formula & space group & case & theory & remark & result \\
\hline
initially bare β-Si3N4(10-10), after replacing 4.5 N per nm² by 3 Br each & - & 1.32 nm² cell & r2SCAN+rVV10 & a rebuilt layer, which a real surface needn't reach & shift of the vacuum level from the unmodified surface, relative to the potential deep in the slab -0.06 eV \\
In-Ga-O in the amorphous phase (In:Ga at. ratio 1:5) & - & Ga atom (bonded to 5 O; 3.82 Å from the defect) at an O vacancy holding one H (charge -1; as H on metal; the missing O was bonded to 1 In and 2 Ga; nearest metals Ga at 1.8 Å, In at 2.1 Å, Ga at 2.1 Å, Ga at 3.4 Å and Ga at 3.6 Å) & r²SCAN & not checked against measurements; a learned potential made the glass; metals trap two of the electrons, and in HSE06 such forms are almost never as stable as charge +1; without the cell's charged background, about 0.2 eV higher per unit of positive charge; with the core hole its sign may differ & initial-state gallium 1s core-electron binding energy minus its mean value in the film without defects -0.47 eV; defect-induced initial-state shift in the Ga 1s binding energy of the same atom 0.01 eV \\
clean Rh(111) & - & surface Rh atom (bonded to 9 Rh, and to Cl of the adsorbate; 0.1 Å above the adsorbate-free surface's top heavy atom; one of 2 alike) beside intact adsorbed SiMeCl3, surface coverage 1.01 nm⁻² & PBEsol ΔSCF on r2SCAN+rVV10 geometries & its lab check passed, but had no case like this; at best metastable, as a reacted form is lower & Rh 3d5/2 BE (vs. E$_{F}$, one-point calibration to experiment) 306.84 eV; ΔE$_{B}$(Rh 3d5/2) relative to the substrate line -0.38 eV \\
reaction HCOOH* + F* → HCOO* + HF* on the Ir(100) surface & - & - & RPBE//rev-vdW-DF2 & not checked against measurements & surface reaction energy ΔE, each adsorbate in its own cell -0.47 eV \\
the reaction HCOOH* + O* → HCOO* + OH* on Ru(10-15) precovered with 8.9 O per nm² & - & 1.35 nm² cell & optB88-vdW//rev-vdW-DF2 & the same calculation in rev-vdW-DF2 missed its lab check on clean surfaces' barriers; the layer rearranges into a higher form than its reference, and a lower one may exist; the search may have missed a lower arrangement of the layer; a lower minimum lies just before the saddle; the top lies below the separated reactants or products & activation barrier from reactants adsorbed at infinite separation -0.04 eV \\
tetragonal (P42/nmc) Hf0.5Zr0.5O2 with N on 3.12% of the anion sites and compensating vacancies on 1.56% of the O sites & - & clamped to the polar phase's (001) plane at 0% biaxial strain, in its own lowest orientation, one quasi-random Hf16Zr16O61N2 cell & HSE06 on r2SCAN+rVV10 geometries & the same calculation in r2SCAN+rVV10 missed its lab check & relative energy (polar Pca2_1 film = 0) 37.4 meV per formula unit \\
SiH$_{3}$Br(ads) on the mixed Sc–Si termination of ScSi(010) (unit cell edges c < a < b) & - & - & rev-vdW-DF2 & some starts fell apart, so it may be short-lived & shortest interfacial Si–Sc bond, adsorbate Si to surface Sc 2.74 Å; shortest bond from adsorbate Si to surface Si 2.88 Å; shortest interfacial H–Sc bond, adsorbate H to surface Sc 1.99 Å; shortest interfacial Br–Sc bond, adsorbate Br to surface Sc 2.83 Å; longest Si-H bond length in the adsorbate 1.74 Å; intramolecular Si–Br bond length of the adsorbed species 2.52 Å \\
gaseous CrS & - & name: chromium monosulfide & binary-encounter-Bethe (BEB) theory on Hartree-Fock orbitals with an ωB97M-V threshold & not checked against measurements; its ionization threshold is unsure; spin-contaminated & total electron-impact ionization cross section at 8 eV 0.0768 Å²; total electron-impact ionization cross section at 10 eV 0.612 Å²; total electron-impact ionization cross section at 12 eV 1.44 Å²; total electron-impact ionization cross section at 15 eV 2.85 Å² \\
hydroxylated monoclinic HfO2(-111), with 2.3 terminal OH and 2.3 bridging OH per nm² & - & surface O atom (bonded to Hf, and to Hf of the adsorbate; accepting an H bond from O; level with the adsorbate-free surface's top heavy atom) beside the adsorbed product of the step O-Hf(NMe2)3* + O → O-Hf(NMe2)2(NMeCH2)* + OH (earlier: Hf(NMe2)4 binds at O-H and loses NMe2 as HNMe2), coverage 0.76 per nm² & HSE06 ΔSCF on r2SCAN+rVV10 geometries & its lab check passed, but had no case like this; the product may have lower forms & O 1s core ionization energy (relative to the vacuum level of the surface with no adsorbate, calibrated using one experimental peak) 534.88 eV; ΔE$_{B}$(O 1s) relative to the substrate line -0.31 eV \\
rhombohedral YOF & - & Pt$_\text{Y}$ & DD-RSH-CAM & a further charge may be stable & minimum stable charge q$_{min}$ -3 e \\
Al$_{3}$Zr & I4/mmm & randomly distributed substitutional Cl on Zr sites, Strukturbericht D023, 5.8 defects/100 lattice sites = 23% of Zr sites & r2SCAN on PBEsol geometries & many defects may have changed form on relaxing & Fermi-level DOS per atom 0.26 states/(eV atom) \\
substitutional H on an O site in amorphous indium silicon oxide (In/Si = 14/1) & - & E$_{F}$ = CBM, chemical-potential references ½O$_{2}$, ½H$_{2}$ & HISS & a learned potential made the glass; not checked against measurements; some of its traps are shallow in r2SCAN, and may ionise in a larger cell; at some sites another trap is over 1 eV lower & standard deviation of the defect formation energy across sites (q = -1) 1.1 eV \\
wurtzite AlN & P6$_{3}$mc & Mg$_\text{Al}$–Zn$_\text{Al}$ center, charge -1, spin 1/2, about Cs symmetry, nucleus: Al with 4 N at 1.85 to 1.91 Å, 2.97 Å from the atom with the most spin & r2SCAN on HSE06 geometries & - & ²⁷Al quadrupolar coupling constant -4.09 MHz; spin density integrated over the atom's Voronoi cell -0.004 electrons \\
amorphous phase of ZrO$_{2}$ & - & reaction Zr-O + H2S → Zr-SH + H-O of one molecule with one Zr-O bond, representative scissile bond of 2.04 Å, attacked Zr center 6-fold coordinated by O, departing O 3-fold by Zr, angled 106° and 142° from that bond & PBE0-D3(BJ) on r2SCAN+rVV10 geometries & not checked against measurements; a learned potential made the glass; other bonds change too; the search is unsure in glasses with a metal & energy of the molecular precursor state relative to the gas-phase molecule plus the empty glass 1.97 eV \\
amorphous In-Ga-Zn oxide (In:Ga:Zn = 2:3:1) & - & O atom (bonded to 1 In and 2 Ga; 3.59 Å from the defect) at an O vacancy with one H 2.1 Å away (charge -1; as H on metal; the missing O was bonded to 1 In and 2 Ga; the metals nearest to the vacant site are Ga at 1.6 Å, Ga at 1.6 Å, In at 2.3 Å, Ga at 3.5 Å and Ga at 3.8 Å) & HSE06 on r2SCAN geometries & such values missed their lab check; a learned potential made the glass; metals trap two of the electrons, and in HSE06 such forms are almost never as stable as charge +1 & C_Q (e²qQ/h) of ¹⁷O 5.02 MHz \\
gaseous Hhfac & - & name: hexafluoroacetylacetone (enol) & binary-encounter-Bethe (BEB) theory on G0W0 levels//ωB97X-D3(BJ) & not checked against measurements & total electron-impact ionization cross section at 100 eV 17.9 Å²; total electron-impact ionization cross section at 200 eV 16.2 Å²; total electron-impact ionization cross section at 500 eV 10.6 Å²; total electron-impact ionization cross section at 1000 eV 6.70 Å² \\
loss of one F atom from adsorbed PtF$_{5}$ to the Pt(111) surface, leaving PtF$_{4}$* and F* & - & - & r2SCAN+rVV10//rev-vdW-DF2 & the same calculation in rev-vdW-DF2 missed its lab check & forward barrier E$_{a}$,fwd, referenced to the adsorbed reactant 0.60 eV \\
reaction SiCl$_{4}$* → SiCl$_{3}$* + Cl* on Co/Si-terminated CoSi(100) precovered with 1.9 (EtCp) per nm² & - & A = 1.56 nm² & harmonic transition-state theory on RPBE//rev-vdW-DF2 & DFT didn't follow the whole path; may be too fast, as any rise to the separated fragments isn't counted; the reactant is unbound in this method, so this means little & decadic logarithm of the forward rate coefficient in s⁻¹ at 200 °C 4.9; decadic logarithm of the forward rate coefficient in s⁻¹ at 300 °C 6.3; decadic logarithm of the forward rate coefficient in s⁻¹ at 400 °C 7.2 \\
amorphous ZrO$_{2}$/amorphous Al$_{2}$O$_{3}$ heterostructure & - & Zr atom (bonded to 7 O at 2.12 to 2.36 Å; 1.9 Å from the defect's centre; 2.6 Å into the amorphous ZrO2 from the interface) at an O vacancy (charge 0; 4.2 Å into the amorphous ZrO2 from the interface) in a stack & PBEsol ΔSCF on HSE06 geometries & atoms' shifts narrowly missed their lab check; one small model of the interface; includes a wider rearrangement of the stack & Zr 3d core-level shift with respect to the mean binding energy in the interior of a-ZrO$_{2}$ without the defect -0.91 eV; initial-state (IS) core-level shift ΔE$_{IS}$ of Zr 3d, with the mean binding energy inside the defect-free amorphous ZrO$_{2}$ taken as zero -0.24 eV; Zr 3d binding energy shift arising from final-state effects, relative to the average line inside the amorphous ZrO$_{2}$ in the absence of the defect -0.67 eV \\
clean GaAs(110) & - & reaction PH3(g) → PH2* + H* (dissociative adsorption; PH2 goes to the Al atom and H to the As atom) at two bonded surface atoms (bare Al and bare As), 1.35 nm² cell & r2SCAN+rVV10 & - & interatomic distance of the newly created P-Al bond in the reaction product 2.34 Å; interatomic distance of the newly created H-As bond in the reaction product 1.51 Å \\
3C-SiC & F-43m & Sc on Si's site, net spin 1 μB at charge 0 and 0 μB at charge -1 & DD-r2SCAN & such values missed their lab check & emission FWHM at 0 K for electron capture in charge state 0 0.42 eV \\
InAl$_{3}$As$_{4}$ & P$\bar{4}$3m & N$_\text{i}$, ordered alloy & r²SCAN & - & Bader charge on N for defect charge state q = 0 -1.99 e; Bader charge on N for defect charge state q = -1 -1.99 e; Bader charge on N for defect charge state q = -3 -2.31 e \\
aqueous conversion of [As(C2H3O2)2(OH)] (trigonal pyramidal, singlet, ligand bound by 2 carboxyl O) to [As(C2H3O2)2(OH)(H2O)] (seesaw, singlet, ligand bound by 2 carboxyl O) & - & balanced by liquid water; ligand, in any protonation state: acetate & PBE0-D3(BJ)/SMD//B3LYP-D4 with no outer waters & not checked against measurements & standard free energy change ΔG° at 25 °C 24.5 kJ mol⁻¹ \\
Zn-for-Ru substitution in amorphous Ru$_{46}$W$_{28}$N$_{26}$ & - & avg. over sites & r²SCAN & not checked against measurements; a learned potential made the glass; only 2 sites gave a value; sites were chosen for an easy hop of the host's atom & binding energy to a neighboring Ru vacancy (positive = attractive) 0.31 eV \\
polar orthorhombic (Pca21) HfO$_{2}$ with Sc on 6.25% of the cation sites and V on 6.25% of the cation sites & - & cell and ions relaxed to zero stress, single Hf$_{28}$Sc$_{2}$V$_{2}$O$_{64}$ SQS cell, single-domain state, 1 along the long axis, 3 along P measured from the fluorite phase & r²SCAN & not checked against measurements & d33,f (clamped film, along c) -5.29 pm/V \\
clean Mo(110) & - & band of the antisymmetric stretch of H bonded to Mo and Si (mixed with the symmetric stretch of H bonded to Mo and Si; 2 modes per cell) at the reacting site before the step Cl* + SiH3* → SiH3Cl (earlier: SiH3Cl dissociates at its bond to Cl), simulation cell of 1.1 nm² & rev-vdW-DF2 & not checked against measurements & IR intensity per cell with the field normal to the surface 1.9 km/mol \\
Si(001) surface with a 2×1 surface unit cell and Br termination & - & neutral Te atom on Si's site, surface supercell of 2.36 nm² & r2SCAN+rVV10 & this method missed its lab check; includes a rearrangement of the surface & segregation energy to the 3rd atomic layer from the 9th, under a dimer row (negative = energetically favored) -0.16 eV \\
Ga at the As site near the cation-terminated In$_{0.5}$Ga$_{0.5}$As(001) interface with Al$_{2}$O$_{3}$ on top & - & In$_{0.5}$Ga$_{0.5}$As side of interface 1 (upper cation-terminated (001) face, against Al$_{2}$O$_{3}$), 5.0 Å deep, coordinated by 2 Ga + 2 In & TASK & one site in one model; shallow levels aren't counted & preferred charge state in the p-type limit (Fermi level at the In$_{0.5}$Ga$_{0.5}$As VBM) 0.00 e; stable charge state at the CBM of In$_{0.5}$Ga$_{0.5}$As -2 e \\
amorphous In-Ga-Zn-O (In:Ga:Zn = 1:3:6) & - & In atom (bonded to 6 O at 2.11 to 2.32 Å), non-defective cell, melt-quench realization 6 & HSE06 on r2SCAN geometries & such values missed their lab check, which had only other elements; a learned potential made the glass; the sign means little, as η is near 1 & ¹¹⁵In quadrupolar coupling constant C_Q -169 MHz \\
In-Zn-O in the amorphous phase (In:Zn at. ratio 1:5) & - & Zn atom (neighbours O at 1.93, 2.00 and 2.07 Å; H at 1.62 Å; nearest metal Zn at 2.57 Å; 1.62 Å from the defect) at an O vacancy holding one H (charge +1; as H on metal; the missing O was bonded to 4 Zn; nearest metals Zn at 1.9 Å, Zn at 2.0 Å, Zn at 2.1 Å, Zn at 3.1 Å and Zn at 3.1 Å) & HSE06 ΔSCF on r2SCAN geometries & not checked against measurements; a learned potential made the glass; without the cell's charged background, about 0.2 eV higher per unit of positive charge & E$_{B}$(Zn 2p) − ⟨E$_{B}$(Zn 2p, defect-free film)⟩ 0.48 eV \\
hydroxylated (001) surface of anatase TiO$_{2}$ with 4.7 terminal OH groups per nm² & - & Hf atom (bonded to 4 N, and to 2 O of the surface) of intact adsorbed Hf(NMe2)4, surface coverage 0.78 nm⁻² & HSE06 ΔSCF on r2SCAN+rVV10 geometries & its lab check passed, but had no case like this; the real surface's full reconstruction is left out; its calibration, in a metal, may not carry over; at best metastable, as a reacted form is lower; less sure for a transition metal in a compound & Hf 4f7/2 core ionization energy (relative to the vacuum level of the surface with no adsorbate, calibrated using one experimental peak) 21.45 eV \\
gaseous NbPhF4⁺ & - & doublet, cation of: tetrafluoro(phenyl)niobium & ωB97X-D3(BJ) & - & center–ligand internuclear distance R(Nb–C) 2.216 Å; shortest Nb–F bond length (central atom to ligand) 1.817 Å; max. central atom-ligand distance d(Nb-F) 1.861 Å; smallest ∠(C–Nb–F) 81 deg; widest C–Nb–F angle 119 deg; minimum F-Nb-F angle 94 deg \\